Computed values

Task: estimate the HSEsol result for scandium trichloride [R-3].
Answer: theoretical energy gap 5.0 eV